Compound  Symmetry  Case  Method  Remark  Result
Al2Pt5Y  I4/mmm  (100) facet, 10.2 Å thick  r2SCAN  -  density of states within about 0.2 eV of the Fermi level 0.381 states/eV per atom
Hf6CrSnPb  P-6  -  vdW-DF-cx  doubtful: it includes the strain energy of another functional's geometry  energy of mixing from Hf6CrSn2 and Hf6CrPb2 in the P-62m structure -0.345 meV/atom
ScSbNi2O6  R3  Ge substituting for Ni (Ge_Ni) (site 2 of 2), 1 in every 8 substituted  r2SCAN  -  net spin moment of the cell 2 μB; largest spin moment on one atom 1.631 μB
Nb3Ta5  P4/mmm  (110) facet, 9.3 Å thick  PET-OMAD-S (machine-learned potential)  -  surface energy 2.35 J/m2
V2Ru  P-3m1  neutral V vacancy (next to 8 V), 36-atom cell, V-rich  HSE06  doubtful: it includes the strain energy of another functional's geometry  formation energy 2.90 eV
Zn6Cu2Mn  C2/m  (001) facet, 11.3 Å thick  r2SCAN  not the ground state  net magnetic moment 0.41 μB/atom
CoFeTe4  P2/m  isolated sheet, layer count 1  HSE06  -  computed band gap 0.00 eV
WRh3  P63/mmc  -  PBEsol  -  density of states within about 0.4 eV of the Fermi level 0.689 states/eV per atom